First-principles data

* CoPdNi (space group C2/m), (100) surface, 5.3 Å film: PET-OMat-S (machine-learned potential) surface energy σ 1.7 J m-2
* Mg3BN3 (space group P4/mmm), Au substituting for Mg (5-fold site), 1 in 24: r²SCAN+rVV10 (remark: doubtful) total magnetization of the cell 1 μB
* Ga3Al3IrCa (space group P4mm): LAK DOS within ~0.4 eV of EF 0.316 states/eV per atom
* half-Heusler MnPtSn (space group F-43m): optB88-vdW magnetic moment per atom 1.2 μB per atom [experiment: saturation moment per atom = 1.17 μB (ground state)]